DFT results

formula; symmetry; system; method; remark; result
rhombohedral yttrium oxide fluoride; R-3m; interstitial Pd (Pd_i); HSE06; -; "Pd–O nearest-neighbour bond length for charge +4 2.04 Å; Pd–O nearest-neighbour bond length for charge +3 2.06 Å; Pd–O nearest-neighbour bond length for charge +2 2.07 Å; Pd–O nearest-neighbour bond length for charge +1 2.13 Å; Pd–O nearest-neighbour bond length for charge 0 2.18 Å; Pd–F nearest-neighbour bond length for charge -2 2.52 Å"
β-Ga2O3; C2/m; In on Ga's site next to interstitial Ga, charge +3, on the Ga site with 4 O at 1.84 to 1.87 Å and the Ga site with 6 O at 1.94 to 2.07 Å; r2SCAN; such values missed their lab check, which had only other elements; "Ga 2p E_B(defective) − E_B(pristine) in the initial-state picture for an atom 1.3 Å from the defect centre 1.93 eV; Ga 2p E_B(defective) − E_B(pristine) in the initial-state picture for an atom 2.1 Å from the defect centre 1.46 eV; Ga 2p E_B(defective) − E_B(pristine) in the initial-state picture for an atom 2.9 Å from the defect centre 2.07 eV"
amorphous indium gallium zinc oxide with an atomic ratio of In:Ga:Zn = 1:2:1; -; "O atom (bonded to 2 In and 2 Zn; 2.77 Å from the defect) at interstitial H (charge +1; as a hydroxyl; nearest metals Ga at 2.4 Å, Ga at 2.5 Å, In at 2.6 Å, Ga at 2.7 Å and In at 3.0 Å)"; r2SCAN; "such values missed their lab check; a learned potential made the glass"; "C_Q (e²qQ/h) of ¹⁷O -2.16 MHz; quadrupole asymmetry parameter η 0.41"
SiH4(ads) → SiH3(ads) + H(ads) on Mo(110) at an I precoverage of 6.2 nm⁻²; -; slab cell with a surface area of 1.12 nm²; harmonic transition-state theory on RPBE//rev-vdW-DF2; "the layer rearranges into a higher form than its reference, and a lower one may exist; it may split as it lands; the saddle is mainly another motion than the bond's breaking; the reactant is unbound in this method, so this means little"; "log10(k_1/s⁻¹), forward step, T = 200 °C 11.6; log10(k_1/s⁻¹), forward step, T = 300 °C 12.1; log10(k_1/s⁻¹), forward step, T = 400 °C 12.5"